Calculated properties

r2SCAN+rVV10 predicts that Ge3 Sc2 Se3 Te3 (space group R3m, No. 160) ((0001)-plane biaxial strain: +3.6%) has an ε<sub>⊥</sub> (normal to the (0001) plane) of -3.877 %.
r2SCAN+rVV10 predicts that Se5 Te1 Ti2 Zr1 (space group P3m1, No. 156) ((0001)-plane biaxial strain: -3%) has an ε<sub>⊥</sub> (normal to the (0001) plane) of 1.695 %.
r²SCAN predicts that Pb2TiBiSe6 (space group R-3) (-2% biaxial strain in the (0001) plane) has an ε<sub>⊥</sub> (normal to the (0001) plane) of 2.315 %.
r²SCAN gives Cu7 Mg1 S5 Se3 (space group P3m1, No. 156) ((0001)-plane biaxial strain: +0.5%) an ε<sub>⊥</sub> (normal to the (0001) plane) of -0.534 %.
r²SCAN gives Cd3Mg2Te5 (space group R3m) (+1.6% biaxial strain in the (0001) plane) an ε<sub>⊥</sub> (normal to the (0001) plane) of -1.261 %.
r2SCAN+D3(BJ) gives 4Hc-TaSe2 (space group P63mc) (+0.5% biaxial strain in the (0001) plane) an ε<sub>⊥</sub> (normal to the (0001) plane) of -0.158 %.
r²SCAN gives Li<sub>6</sub>UO<sub>6</sub> (lithium uranium oxide) (space group R-3m, No. 166) ((0001)-plane biaxial strain: +1%) an ε<sub>⊥</sub> (normal to the (0001) plane) of -0.509 %.
r²SCAN predicts that Cd2 S5 Te1 Zn4 (space group P3, No. 143) ((0001)-plane biaxial strain: -4.5%) has an ε<sub>⊥</sub> (normal to the (0001) plane) of 3.193 %.
r²SCAN predicts that PtZn2Ge (space group P63/mmc) (-1.5% biaxial strain in the (0001) plane) has an ε<sub>⊥</sub> (normal to the (0001) plane) of 0.708 %.
HSE gives CaMg<sub>5</sub>As<sub>4</sub> (calcium magnesium arsenide) (space group P-3m1, No. 164) ((0001)-plane biaxial strain: +1%) an ε<sub>⊥</sub> (normal to the (0001) plane) of -0.569 %.
r2SCAN+D3(BJ) predicts that NbW3S5Te3 (space group P3m1) (+1.5% biaxial strain in the (0001) plane) has an ε<sub>⊥</sub> (normal to the (0001) plane) of -0.542 %.
GGA-PBEsol predicts that the Co-Cu compound CoCu<sub>2</sub> (space group P-3m1, No. 164) ((0001)-plane biaxial strain: -1.5%) has an ε<sub>⊥</sub> (normal to the (0001) plane) of 0.982 %.
r²SCAN gives the W-Ni compound W<sub>6</sub>Ni<sub>7</sub> (space group R-3m, No. 166) ((0001)-plane biaxial strain: +0.5%) an ε<sub>⊥</sub> (normal to the (0001) plane) of -0.339 %.
r²SCAN predicts that the Cu-Al compound Cu<sub>2</sub>Al<sub>5</sub> (space group R-3m, No. 166) ((0001)-plane biaxial strain: +0.8%) has an ε<sub>⊥</sub> (normal to the (0001) plane) of -0.462 %.
r²SCAN gives the Sr-Cu-Al compound Sr<sub>2</sub>Cu<sub>2</sub>Al (space group R-3m, No. 166) ((0001)-plane biaxial strain: -2.4%) an ε<sub>⊥</sub> (normal to the (0001) plane) of 0.032 %.
r²SCAN predicts that C5 Mo1 Si3 W1 (space group R3m, No. 160) ((0001)-plane biaxial strain: -4.5%) has an ε<sub>⊥</sub> (normal to the (0001) plane) of 2.158 %.
r²SCAN gives CuO (copper oxide) (space group R3m, No. 160) ((0001)-plane biaxial strain: +0.8%) an ε<sub>⊥</sub> (normal to the (0001) plane) of -0.966 %.
r2SCAN+rVV10 predicts that Bi2 Ge2 S5 (space group P-3m1, No. 164) ((0001)-plane biaxial strain: -1.2%) has an ε<sub>⊥</sub> (normal to the (0001) plane) of 1.116 %.
r²SCAN gives Au9InSn2 (space group P-6m2) (+1.5% biaxial strain in the (0001) plane) an ε<sub>⊥</sub> (normal to the (0001) plane) of -1.812 %.
r2SCAN+D3(BJ) gives I1 O1 Y1 (space group R-3m, No. 166) ((0001)-plane biaxial strain: +2.4%) an ε<sub>⊥</sub> (normal to the (0001) plane) of -1.232 %.
GGA-PBEsol predicts that MgPbSSe (space group P-6m2) (-0.8% biaxial strain in the (0001) plane) has an ε<sub>⊥</sub> (normal to the (0001) plane) of 0.485 %.
r2SCAN+rVV10 predicts that Sn2As2Te5 (space group P-3m1) (-1% biaxial strain in the (0001) plane) has an ε<sub>⊥</sub> (normal to the (0001) plane) of 1.241 %.
r²SCAN predicts that As2 Ga6 In1 Sb5 (space group R3m, No. 160) ((0001)-plane biaxial strain: +1.5%) has an ε<sub>⊥</sub> (normal to the (0001) plane) of -0.691 %.
r2SCAN+D3(BJ) predicts that HfSn<sub>4</sub>Se<sub>10</sub> (hafnium tin selenide) (space group P-3m1, No. 164) ((0001)-plane biaxial strain: +0.5%) has an ε<sub>⊥</sub> (normal to the (0001) plane) of -0.380 %.
r²SCAN predicts that C2 Nb2 Si1 Ta2 (space group R3m, No. 160) ((0001)-plane biaxial strain: -1.2%) has an ε<sub>⊥</sub> (normal to the (0001) plane) of 1.279 %.
r²SCAN gives Cu6InSn (space group P-6m2) (+1.5% biaxial strain in the (0001) plane) an ε<sub>⊥</sub> (normal to the (0001) plane) of -1.209 %.
r²SCAN predicts that SrPdCu4 (space group P-6m2) (-0.75% biaxial strain in the (0001) plane) has an ε<sub>⊥</sub> (normal to the (0001) plane) of 0.612 %.
r²SCAN predicts that Hf2Zr2CN3 (space group P3m1) (-1.5% biaxial strain in the (0001) plane) has an ε<sub>⊥</sub> (normal to the (0001) plane) of 0.617 %.
GGA-PBEsol gives GaAlPAs (space group P3m1) (+1.5% biaxial strain in the (0001) plane) an ε<sub>⊥</sub> (normal to the (0001) plane) of -0.646 %.
r²SCAN gives Mo<sub>15</sub>Sn<sub>2</sub>Se<sub>19</sub> (molybdenum tin selenide) (space group R-3c, No. 167) ((0001)-plane biaxial strain: -1%) an ε<sub>⊥</sub> (normal to the (0001) plane) of 1.093 %.
r²SCAN gives Pb<sub>4</sub>SrTe<sub>5</sub> (lead strontium telluride) (space group R-3m, No. 166) ((0001)-plane biaxial strain: +0.8%) an ε<sub>⊥</sub> (normal to the (0001) plane) of -0.798 %.
rev-vdW-DF2 predicts that HfVSn<sub>2</sub>S<sub>8</sub> (hafnium vanadium tin sulfide) (space group P3m1, No. 156) ((0001)-plane biaxial strain: +1%) has an ε<sub>⊥</sub> (normal to the (0001) plane) of -0.839 %.